compound & case & theory & remark & result \\
\hline
BaF$_{2}$(110)/TiAl(001) stack & - & r2SCAN+rVV10 & an idealized interface; this method failed its lab check & inverse interface capacitance with relaxed ions -2.6 m²/F; added equivalent oxide thickness with relaxed ions -0.9 Å \\
In2Se3-tet on In2Se3-oct & - & r2SCAN+rVV10 & unreliable, as it has next to no gap & binding energy 12.09 meV/Å²; spacing 3.475 Å; interface dipole -0.197 eV \\
Pm-3m TiRu(110) on R3m GeTe(11-20) & - & r2SCAN+rVV10 & - & shortest distance across 2.51 Å; interface dipole 0.17 eV \\
film of GeSe(100) on BaAgP(0001) & - & r2SCAN+rVV10 with HSE06 band edges & - & valence offset (film less substrate) -1.29 eV; conduction offset (film less substrate) -0.69 eV \\
WS$_{2}$(0001) covered by Y$_{4}$C$_{5}$(010) & - & r2SCAN+rVV10 with HSE06 band edges & this method failed a lab check: a barrier's change between two metals on one substrate & electron barrier 0.49 eV; hole barrier 1.01 eV \\
Cu$_{2}$CdSiTe$_{4}$(001) covered by Cs(100) & - & r2SCAN+rVV10 with HSE06 band edges & this method failed a lab check: a barrier's change between two metals on one substrate & electron barrier 1.00 eV; hole barrier 0.14 eV \\
amorphous Dy$_{0.9}$Al$_{0.1}$O$_{0.91}$N$_{0.39}$ in contact with GaN & - & r2SCAN with hybrid band edges & a learned potential made the glass; this method failed a lab check: barrier for electrons; 4f levels left out & electron barrier 0.804 eV \\
LiTaO$_{3}$(11$\bar{2}$0) covered by hexagonal C(0001) & - & r2SCAN+rVV10 with HSE06 band edges & this method failed a lab check: a barrier's change between two metals on one substrate & electron barrier 1.01 eV; hole barrier 4.23 eV \\
R-3m SnSb2Te4(0001) on P41212 TeO2(110) & - & r2SCAN+rVV10 & - & work of separation 0.18 J/m²; shortest distance across 3.47 Å; interface dipole -0.08 eV \\
Mo(100)/single-layer h-BN junction & - & r2SCAN+rVV10 & - & unrelaxed work of separation 1.462 J/m²; spacing 2.30 Å; work function of the contact 3.919 eV; change of vacuum level on adding the sheet -0.602 eV \\
interfacial gallium impurity on silicon lattice sites, epitaxial NiSi$_{2}$(111) on Si(111), type B & 1.95×10¹⁴ per cm² & DFT (r2SCAN) & an idealized interface; this method failed its lab check & segregation energy (from the interior of Si) -0.61 eV; segregation energy (from the interior of NiSi2) 0.48 eV; partition energy (inside NiSi2 less inside Si) -1.09 eV; shift of the electron barrier (doped less clean) 0.04 eV \\
monolayer PdS$_{2}$ stacked on monolayer MoSeS & - & r2SCAN+rVV10 with HSE06 band edges & - & electron barrier from the lower sheet into the upper 0.333 eV \\
InAs(110)/Cd interface & - & DFT (r2SCAN) & - & interface energy 0.45 J/m² \\
Ag(111)/Ta$_{3}$N$_{5}$(110) & - & r2SCAN+rVV10 with HSE06 band edges & - & electron barrier 0.35 eV \\
RuIn$_{3}$(001)/BaSiF$_{6}$(10$\bar{1}$0) stack & - & r2SCAN+rVV10 & - & work of separation 0.42 J/m²; shortest distance across 2.44 Å; interface dipole 0.25 eV \\
CuGaS$_{2}$(110)/tetragonal HfO$_{2}$(100) stack & - & r2SCAN+rVV10 & - & work of separation 1.30 J/m²; shortest distance across 1.89 Å; interface dipole 2.32 eV \\